Within r2SCAN ΔSCF, a Ga atom (with a share of the trapped electrons; neighbours O at 1.84, 1.88 and 1.94 Å; nearest metal In at 2.90 Å; 1.72 Å from the defect) at an O vacancy (charge 0; the missing O was bonded to 3 In and 1 Ga; nearest metals Ga at 1.7 Å, In at 1.9 Å, In at 2.4 Å, In at 2.9 Å and In at 3.5 Å) in a-InGaZnO (In:Ga:Zn = 10:1:1) (remark: not checked against measurements; a learned potential made the glass) is found to have a Ga 2p XPS binding energy shift vs. the mean over Ga atoms in the defect-free film of -0.37 eV.
Within r2SCAN ΔSCF on HSE06 geometries, a Ga atom (bonded to 3 O at 1.87 to 1.96 Å and 1 Zn at 2.45 Å; 1.5 Å from the defect's centre; 0.5 Å into the amorphous InGaZnO4 from the interface) at an O vacancy (charge 0; 0.2 Å into the amorphous InGaZnO4 from the interface) in a stack of amorphous Al2O3 on amorphous InGaZnO4 (remark: atoms' shifts narrowly missed their lab check; one small model of the interface) is found to have an EB(Ga 2p, with defect) − EB(Ga 2p, same atom without defect) of -0.70 eV.
The nearest metal to an H on metal at an O vacancy holding one H (charge +1) in a-InGaZnO (In:Ga:Zn = 5:1:6) was studied in HSE06 ΔSCF on r2SCAN geometries (remark: not checked against measurements; a learned potential made the glass; without the cell's charged background, about 0.2 eV higher per unit of positive charge), where its Ga 2p binding energy minus its mean value in the defect-free film (averaged over 6 Ga sites) equals 0.24 eV, its Ga 2p binding energy minus its mean value in the defect-free film (minimum over 6 Ga sites) equals -0.10 eV and its ΔBE(Ga 2p) relative to the Ga mean in the defect-free film (max of 6 Ga sites) equals 0.54 eV.
The Cd-S pair (Cd_Ga–S_N) in wurtzite gallium mononitride (No. 186) (charge 0, atom: Ga with 3 N at 1.91 to 1.92 Å and 1 S at 2.22 Å, 2.2 Å from the defect) was studied in HSE06 ΔSCF on r2SCAN geometries (remark: such values missed their lab check, which had only other elements), where its EB(Ga 2p) − EB(Ga 2p, perfect crystal) equals 0.35 eV.
Within r2SCAN ΔSCF, a Ga atom (neighbours O at 1.83, 1.87 and 1.92 Å; H at 1.65 Å; nearest metal Ga at 3.09 Å; 1.62 Å from the defect) at an O vacancy holding one H (charge -1; as H on metal; the missing O was bonded to 2 Ga and 2 Zn; nearest metals Ga at 1.6 Å, Ga at 2.1 Å, Zn at 2.4 Å, Zn at 3.3 Å and Zn at 3.4 Å) in amorphous Ga-Zn oxide (Ga:Zn = 2:1) (remark: not checked against measurements; a learned potential made the glass; metals trap two of the electrons; includes a lasting rearrangement of the glass; without the cell's charged background, about 0.2 eV higher per unit of positive charge) is found to have a Ga 2p XPS binding energy shift vs. the mean over Ga atoms in the defect-free film of -0.05 eV.
A Ga atom (bonded to 1 H at 1.82 Å and 4 N at 1.98 to 2.06 Å; bonded to the added H; 3.4 Å into the GaN from the interface at the Ga face (0001) of GaN) at interstitial H (charge -1; 2.7 Å into the GaN from the interface at the Ga face (0001) of GaN) in a stack of Al₂O₃-on-GaN heterostructure with (0001) substrate orientation was studied in PBEsol ΔSCF on HSE06 geometries (remark: atoms' shifts narrowly missed their lab check; one small model of the interface; the glass has partly ordered), where its Ga 2p XPS peak shift towards higher binding energy from the mean peak position inside defect-free GaN equals -0.57 eV, its initial-state component of the Ga 2p binding-energy shift, referenced to the average peak position inside the pristine GaN equals -0.55 eV and its Ga 2p final-state shift vs. the average peak position in the interior of the pristine GaN equals -0.02 eV.
A Ga atom (with a share of the trapped electrons; neighbours O at 1.91, 1.94 and 1.95 Å; nearest metal Zn at 2.42 Å; 1.6 Å from the defect) at an O vacancy with one H 2.8 Å away (charge -1; as H on metal; the missing O was bonded to 1 Ga and 2 Zn; the metals nearest to the vacant site are Zn at 1.5 Å, Ga at 1.6 Å, Zn at 1.9 Å, Zn at 3.2 Å and Zn at 3.5 Å) in amorphous Ga-Zn oxide (Ga:Zn = 1:5) was studied in LAK ΔSCF on r2SCAN geometries (remark: not checked against measurements; a learned potential made the glass; metals trap two of the electrons, and in HSE06 such forms are almost never as stable as charge +1; without the cell's charged background, about 0.2 eV higher per unit of positive charge), where its Ga 2p XPS binding energy shift vs. the mean over Ga atoms in the defect-free film equals -0.27 eV.
Within r2SCAN ΔSCF, a Ga atom (with a share of the trapped electrons; neighbours O at 1.89, 1.92 and 2.00 Å; nearest metal Zn at 2.60 Å; 1.37 Å from the defect) at an O vacancy holding one H (charge -1; as H on metal; the missing O was bonded to 2 Ga and 1 Zn; nearest metals Ga at 1.4 Å, Zn at 1.9 Å, Ga at 2.3 Å, Ga at 3.0 Å and Zn at 3.4 Å) in InGaZnO₄ with an amorphous structure (remark: not checked against measurements; a learned potential made the glass; it may ionize in a larger cell; metals trap two of the electrons, and in HSE06 such forms are almost never as stable as charge +1; without the cell's charged background, about 0.2 eV higher per unit of positive charge) is found to have a Ga 2p XPS binding energy shift vs. the mean over Ga atoms in the defect-free film of -0.95 eV.
A Ga atom (with a share of the trapped electrons; neighbours O at 1.84, 1.92 and 1.93 Å; nearest metal In at 2.60 Å; 3.58 Å from the defect) at interstitial H (charge -1; as a hydroxyl; nearest metals Ga at 2.4 Å, Ga at 2.5 Å, Ga at 2.6 Å, Ga at 2.6 Å and In at 2.8 Å) in non-crystalline In-Ga oxide of metal composition In:Ga = 1:2 was studied in LAK ΔSCF on r2SCAN geometries (remark: not checked against measurements; a learned potential made the glass; metals trap two of the electrons, and in HSE06 such forms are almost never as stable as charge +1; includes a lasting rearrangement of the glass; without the cell's charged background, about 0.2 eV higher per unit of positive charge), where its Ga 2p XPS binding energy shift vs. the mean over Ga atoms in the defect-free film equals -0.66 eV.
Within HSE06 ΔSCF on r2SCAN geometries, a Ga atom (neighbours O at 1.80, 1.88 and 1.90 Å; H at 1.73 Å; nearest metal In at 3.21 Å; 1.73 Å from the defect) at an O vacancy holding one H (charge +1; as H on metal; the missing O was bonded to 2 In and 1 Ga; nearest metals Ga at 1.9 Å, In at 2.1 Å, In at 2.2 Å, In at 3.4 Å and In at 3.6 Å) in non-crystalline In-Ga oxide of metal composition In:Ga = 2:1 (remark: not checked against measurements; a learned potential made the glass; without the cell's charged background, about 0.2 eV higher per unit of positive charge) is found to have a Ga 2p XPS binding energy shift vs. the mean over Ga atoms in the defect-free film of 0.54 eV.
Within HSE06 ΔSCF on r2SCAN geometries, a Ga atom (neighbours O at 1.88, 1.90, 1.94 and 1.97 Å; H at 1.74 Å; nearest metal Ga at 2.93 Å; 1.74 Å from the defect) at an O vacancy holding two H (charge 0; as two H on metals; the missing O was bonded to 3 Ga; nearest metals Ga at 1.7 Å, Ga at 1.9 Å, Ga at 2.1 Å, Zn at 2.9 Å and Ga at 3.0 Å) in non-crystalline Ga-Zn oxide of metal composition Ga:Zn = 5:1 (remark: not checked against measurements; a learned potential made the glass) is found to have a Ga 2p XPS binding energy shift vs. the mean over Ga atoms in the defect-free film of -0.01 eV.
A Ga atom (neighbours O at 1.82, 1.86, 1.88 and 1.97 Å; nearest metal Ga at 2.75 Å; 2.55 Å from the defect) at an O vacancy (charge +2; the missing O was bonded to 1 In and 2 Ga; nearest metals Ga at 2.4 Å, Ga at 2.6 Å, In at 2.6 Å, In at 3.0 Å and Ga at 3.1 Å) in non-crystalline In-Ga oxide of metal composition In:Ga = 1:5 was studied in LAK ΔSCF on r2SCAN geometries (remark: not checked against measurements; a learned potential made the glass; includes a lasting rearrangement of the glass; without the cell's charged background, about 0.2 eV higher per unit of positive charge), where its Ga 2p XPS binding energy shift vs. the mean over Ga atoms in the defect-free film equals 0.58 eV.
A Ga atom (neighbours O at 1.92, 2.00, 2.02 and 2.04 Å; H at 1.60 Å; nearest metal Ga at 2.91 Å; 1.6 Å from the defect) at an O vacancy holding one H (charge +1; as H on metal; the missing O was bonded to 1 In and 2 Ga; nearest metals Ga at 2.1 Å, In at 2.5 Å, Ga at 2.6 Å, Ga at 3.2 Å and Ga at 3.4 Å) in a-InGaZnO (In:Ga:Zn = 1:4:1) was studied in LAK ΔSCF on r2SCAN geometries (remark: not checked against measurements; a learned potential made the glass; without the cell's charged background, about 0.2 eV higher per unit of positive charge), where its Ga 2p XPS binding energy shift vs. the mean over Ga atoms in the defect-free film equals -0.01 eV.
Within r2SCAN ΔSCF, a Ga atom (neighbours O at 1.82, 1.83 and 1.86 Å; H at 1.64 Å; nearest metal Ga at 3.01 Å; 1.64 Å from the defect) at an O vacancy holding two H (charge +2; as one H on metal and a hydroxyl; the missing O was bonded to 1 In and 2 Ga; nearest metals Ga at 1.9 Å, In at 1.9 Å, Ga at 3.1 Å, Ga at 3.2 Å and Ga at 3.6 Å) in a-InGaZnO (In:Ga:Zn = 2:3:1) (remark: not checked against measurements; a learned potential made the glass; includes a lasting rearrangement of the glass; without the cell's charged background, about 0.2 eV higher per unit of positive charge) is found to have a Ga 2p XPS binding energy shift vs. the mean over Ga atoms in the defect-free film of 0.34 eV.
Mg on Ga's site next to a vacancy of As in zinc-blende GaAs (F-43m) (charge +2, atom: Ga with 3 As at 2.39 to 2.40 Å, 3.0 Å from the defect) was studied in r2SCAN ΔSCF (remark: such values missed their lab check, which had only other elements; one k-point can split like atoms by about 0.3 eV), where its EB(Ga 2p) − EB(Ga 2p, perfect crystal) equals 0.93 eV, its Ga 2p BE shift due to initial-state effects, relative to the perfect lattice equals 1.05 eV and its final-state term of the Ga 2p CLS (referenced to the defect-free bulk) equals -0.12 eV.
Within r2SCAN ΔSCF on HSE06 geometries, a Ga atom (bonded to 3 N at 1.87 to 2.10 Å and 1 Si at 2.47 Å; 1.8 Å from the defect's centre; 1.1 Å into the Al0.25Ga0.75N from the interface at the N face (000-1) of Al0.25Ga0.75N) at an N vacancy (charge -1; 0.8 Å into the Al0.25Ga0.75N from the interface at the N face (000-1) of Al0.25Ga0.75N) in a stack of Si₃N₄ on polar-face Al₀.₂₅Ga₀.₇₅N (remark: atoms' shifts narrowly missed their lab check; one small model of the interface) is found to have an EB(Ga 2p, with defect) − EB(Ga 2p, same atom without defect) of -0.86 eV.
Within r2SCAN ΔSCF, a Ga atom (neighbours O at 1.79, 1.85, 1.86 and 1.90 Å; nearest metal In at 2.99 Å; 2.53 Å from the defect) at interstitial H (charge +1; as a hydroxyl; nearest metals Ga at 2.5 Å, In at 2.7 Å, Zn at 2.7 Å, Zn at 2.7 Å and Zn at 2.9 Å) in a-InGaZnO (In:Ga:Zn = 1:1:2) (remark: not checked against measurements; a learned potential made the glass; without the cell's charged background, about 0.2 eV higher per unit of positive charge) is found to have a Ga 2p XPS binding energy shift vs. the mean over Ga atoms in the defect-free film of 0.41 eV.
Within HSE06 ΔSCF on r2SCAN geometries, a Ga atom (neighbours O at 1.82, 1.85 and 1.87 Å; H at 1.57 Å; nearest metal In at 3.24 Å; 1.57 Å from the defect) at interstitial H (charge -1; as H on metal; nearest metals Ga at 1.6 Å, In at 2.4 Å, In at 3.1 Å, In at 3.3 Å and Ga at 3.6 Å) in amorphous In-Ga oxide (In:Ga = 3:1) (remark: not checked against measurements; a learned potential made the glass; usually not the lowest form at this charge; includes a lasting rearrangement of the glass; without the cell's charged background, about 0.2 eV higher per unit of positive charge) is found to have a Ga 2p XPS binding energy shift vs. the mean over Ga atoms in the defect-free film of 0.06 eV.
Within PBEsol ΔSCF on r2SCAN geometries, the Ga-P pair (Ga_Ge–P_Ge) in diamond-cubic germanium (No. 227) (at the measured lattice, charge 0, atom: Ga with 1 P at 2.41 Å and 3 Ge at 2.43 to 2.44 Å, part of the defect) (remark: such values missed their lab check, which had only other elements; one k-point can split like atoms by about 0.3 eV) is found to have a ΔEB(Ga 2p) relative to Ga_Ge (q = -1) of 0.49 eV.
Within LAK ΔSCF on r2SCAN geometries, a Ga atom (neighbours O at 1.81, 1.81, 1.94 and 1.99 Å; nearest metal Zn at 2.95 Å) in non-crystalline Ga-Zn oxide of metal composition Ga:Zn = 1:1 (defect-free, quenched sample 4) (remark: not checked against measurements; a learned potential made the glass) is found to have a Ga 2p XPS binding energy shift vs. the mean over Ga atoms in the defect-free film of 0.39 eV.
Within HSE06 ΔSCF on r2SCAN geometries, a Ga atom (neighbours O at 1.79, 1.85, 1.85 and 2.00 Å; nearest metal Ga at 2.84 Å; 3.05 Å from the defect) at an O vacancy (charge +2; the missing O was bonded to 1 In and 2 Ga; nearest metals Ga at 2.0 Å, In at 2.4 Å, Ga at 3.0 Å, Ga at 3.1 Å and Ga at 3.2 Å) in a-InGaZnO (In:Ga:Zn = 1:2:1) (remark: not checked against measurements; a learned potential made the glass; without the cell's charged background, about 0.2 eV higher per unit of positive charge) is found to have a Ga 2p XPS binding energy shift vs. the mean over Ga atoms in the defect-free film of 0.27 eV.
A Ga atom (with a share of the trapped electrons; neighbours O at 1.87, 1.91, 1.96 and 1.99 Å; nearest metal Ga at 2.64 Å; 1.67 Å from the defect) at an O vacancy (charge 0; the missing O was bonded to 3 Ga; nearest metals Ga at 1.7 Å, Ga at 1.7 Å, Ga at 2.1 Å, Ga at 3.1 Å and Ga at 3.2 Å) in Ga₂O₃ with an amorphous structure was studied in HSE06 ΔSCF on r2SCAN geometries (remark: not checked against measurements; a learned potential made the glass), where its Ga 2p XPS binding energy shift vs. the mean over Ga atoms in the defect-free film equals -0.93 eV.
A Ga atom (neighbours O at 1.80, 1.85 and 1.89 Å; H at 1.64 Å; nearest metal In at 3.36 Å; 1.64 Å from the defect) at interstitial H (charge -1; as H on metal; nearest metals Ga at 1.6 Å, In at 2.0 Å, In at 3.1 Å, In at 3.3 Å and In at 3.4 Å) in amorphous In-Ga-Zn oxide (In:Ga:Zn = 4:1:1) was studied in LAK ΔSCF on r2SCAN geometries (remark: not checked against measurements; a learned potential made the glass; usually not the lowest form at this charge; includes a lasting rearrangement of the glass; without the cell's charged background, about 0.2 eV higher per unit of positive charge), where its Ga 2p XPS binding energy shift vs. the mean over Ga atoms in the defect-free film equals 0.07 eV.
A Ga atom (bonded to 5 O at 1.87 to 2.04 Å; bonded to the added O; 3.0 Å into the amorphous InGaZnO4 from the interface) at interstitial O (charge -2; 1.8 Å into the amorphous InGaZnO4 from the interface) in a stack of a-SiO₂-coated a-InGaZnO₄ was studied in HSE06 ΔSCF (remark: atoms' shifts narrowly missed their lab check; one small model of the interface; includes a wider rearrangement of the stack), where its EB(Ga 2p, with defect) − EB(Ga 2p, same atom without defect) equals -0.99 eV.
Within r2SCAN ΔSCF, a metal with a share of the trapped electrons at an O vacancy (charge 0) in a-InGaZnO (In:Ga:Zn = 4:2:3) (remark: not checked against measurements; a learned potential made the glass; some sites may ionize in a larger cell) is found to have a Ga 2p binding energy minus its mean value in the defect-free film (averaged over 11 Ga sites) of -0.35 eV, a Ga 2p binding energy minus its mean value in the defect-free film (minimum over 11 Ga sites) of -0.73 eV, a ΔBE(Ga 2p) relative to the Ga mean in the defect-free film (max of 11 Ga sites) of -0.05 eV and a site-to-site variation (1σ) in the Ga 2p core-level shift across the 11 sites where the atom in question is Ga of 0.22 eV.
Within PBEsol ΔSCF on HSE06 geometries, a Ga atom (bonded to 3 O at 1.83 to 1.84 Å and 1 N at 1.87 Å; bonded to the added N; 6.8 Å into the amorphous InGa3Zn2O8 from the interface) at N on O's site with added H (charge 0; 4.9 Å into the amorphous InGa3Zn2O8 from the interface) in a stack of amorphous HfO2 on amorphous InGa3Zn2O8 (remark: atoms' shifts narrowly missed their lab check; one small model of the interface; includes a wider rearrangement of the stack) is found to have an EB(Ga 2p, with defect) − EB(Ga 2p, same atom without defect) of -0.61 eV, a contribution of initial-state effects to the gallium 2p XPS shift compared with the same atom without the defect of -0.41 eV and a core-hole screening contribution to the Ga 2p shift with respect to the same atom in the absence of the defect of -0.20 eV.
Within r2SCAN ΔSCF, a Ga atom (neighbours O at 1.85, 1.86, 1.88, 1.89 and 2.33 Å; nearest metal Ga at 2.89 Å) in a-InGaZnO (In:Ga:Zn = 1:3:2) (defect-free, quenched sample 8) (remark: not checked against measurements; a learned potential made the glass) is found to have a Ga 2p XPS binding energy shift vs. the mean over Ga atoms in the defect-free film of -0.07 eV.
Within PBEsol ΔSCF on HSE06 geometries, a Ga atom (bonded to 2 O at 1.78 to 1.95 Å and 2 N at 1.92 to 1.93 Å; 2.0 Å from the defect's centre; 0.7 Å into the GaN from the interface at the Ga face (0001) of GaN) at an N vacancy (charge -1; 1.3 Å into the GaN from the interface at the Ga face (0001) of GaN) in a stack of SiO₂ on polar-face GaN (remark: atoms' shifts narrowly missed their lab check; one small model of the interface; atoms move off their sites) is found to have an EB(Ga 2p, with defect) − EB(Ga 2p, same atom without defect) of -0.26 eV, a contribution of initial-state effects to the gallium 2p XPS shift compared with the same atom without the defect of -0.33 eV and a core-hole screening contribution to the Ga 2p shift with respect to the same atom in the absence of the defect of 0.07 eV.
Within HSE06 ΔSCF, a Ga atom (bonded to 4 O at 1.79 to 1.94 Å; 2.4 Å from the defect's centre; 1.1 Å into the amorphous In3GaZn2O8 from the interface) at an O vacancy (charge +2; 0.5 Å into the amorphous In3GaZn2O8 from the interface) in a stack of a-HfO₂-coated a-In₃GaZn₂O₈ (remark: atoms' shifts narrowly missed their lab check; one small model of the interface; includes a wider rearrangement of the stack) is found to have a Ga 2p chemical shift from the average binding energy in the bulk-like region of the amorphous In₃GaZn₂O₈ in the absence of the defect of 0.51 eV.
Within HSE06 ΔSCF on r2SCAN geometries, a Ga atom (with a share of the trapped electrons; neighbours O at 1.92, 1.93 and 1.94 Å; nearest metal Zn at 2.45 Å; 1.74 Å from the defect) at an O vacancy (charge 0; the missing O was bonded to 1 In, 1 Ga and 1 Zn; nearest metals Ga at 1.7 Å, Zn at 1.8 Å, Zn at 2.6 Å, In at 2.9 Å and Ga at 3.7 Å) in a-InGaZnO (In:Ga:Zn = 2:1:2) (remark: not checked against measurements; a learned potential made the glass) is found to have a Ga 2p XPS binding energy shift vs. the mean over Ga atoms in the defect-free film of -0.63 eV.
Within LAK ΔSCF on r2SCAN geometries, a Ga atom (with a share of the trapped electrons; neighbours O at 1.85, 1.89 and 2.00 Å; nearest metal Ga at 2.56 Å; 1.57 Å from the defect) at an O vacancy (charge 0; the missing O was bonded to 1 In, 2 Ga and 1 Zn; nearest metals Ga at 1.6 Å, Ga at 1.6 Å, In at 2.2 Å, Zn at 2.4 Å and In at 3.7 Å) in a-InGaZnO (In:Ga:Zn = 2:1:1) (remark: not checked against measurements; a learned potential made the glass) is found to have a Ga 2p XPS binding energy shift vs. the mean over Ga atoms in the defect-free film of 0.06 eV.
Within LAK ΔSCF on r2SCAN geometries, a Ga atom (with a share of the trapped electrons; neighbours O at 1.89, 1.90 and 2.00 Å; nearest metal Ga at 2.65 Å; 1.51 Å from the defect) at an O vacancy (charge 0; the missing O was bonded to 2 Ga and 2 Zn; nearest metals Ga at 1.5 Å, Ga at 1.6 Å, Zn at 2.5 Å, Zn at 2.8 Å and Zn at 3.3 Å) in a-InGaZnO (In:Ga:Zn = 1:1:4) (remark: not checked against measurements; a learned potential made the glass; includes a lasting rearrangement of the glass) is found to have a Ga 2p XPS binding energy shift vs. the mean over Ga atoms in the defect-free film of -0.50 eV.